Calculated properties

| compound | system | theory | remark | core-level Mg 2p3/2 binding energy (from the vacuum level of the adsorbate-free surface, calibrated to one measured line) [eV] |
|---|---|---|---|---|
| bare (100) face of MgO | surface Mg atom (bonded to 5 O, and to F of the adsorbate; 0.1 Å above the adsorbate-free surface's top heavy atom; one of 4 alike) beside intact adsorbed MoF6, coverage 0.71 per nm² | r2SCAN ΔSCF on r2SCAN+rVV10 geometries | its lab check passed, but had no case like this; its calibration, in a metal, may not carry over; a bond of the surface opens | 53.89 |